- Ta18AgGe11 (space group C2), (20-1) surface: r²SCAN surface energy σ 1.81 J m-2
- half-Heusler NbCoSb, (331)-oriented surface: r²SCAN surface energy σ 1.22 J m-2
- orthorhombic Tl2Ag2GeTe4 (space group Fmm2), (100)-oriented surface: r2SCAN+rVV10 surface energy σ 0.30 J m-2
- orthorhombic K2SnP2 (space group Ibam): G0W0 with the Bethe-Salpeter equation (from r2SCAN) (remark: estimated for the indirect exciton, with the direct one at 2.13 eV) theoretical optical energy gap from BSE on top of G0W0 1.99 eV
- hexagonal Zr2InN (space group P63/mmc), (20-21)-oriented surface: LDA surface energy σ 1.83 J m-2
- tetragonal Mg2VO4 (space group I4/mmm): r2SCAN+U density 3.63 g/cc, formation energy ΔEcp relative to the most competing phases 372 meV/atom; vs experiment: Mg2VO4 (spinel, Fd-3m): density = 3.66 g/cm³ (X-ray density)
- monoclinic InNb3O9 (space group P21): DD-r2SCANH with spin-orbit coupling DD-r²SCANH Eg(min. direct) − Eg(fundamental) 0.13 eV
- tetragonal Nb3Tc (space group P4/mmm), (103)-oriented surface: r²SCAN surface energy σ 2.78 J m-2
- orthorhombic Sc2TaN3 (space group Pnma), (101)-oriented surface: r2SCAN+rVV10 surface energy σ 2.08 J m-2
- triclinic Sr15Cu8Ir8VO48 (space group P1): r2SCAN+U K0 118 GPa
- Fe4Pd5 (space group I4/mmm): r²SCAN total magnetic moment per atom 1.60 μB per atom
- orthorhombic GdGaO3 (space group Pnma), interstitial B (B_i): r²SCAN relaxation volume Ω_rel of an interstitial boron atom 22.1 Å^3, B-induced change in net cell magnetic moment (one atom added) 0.02 μ_B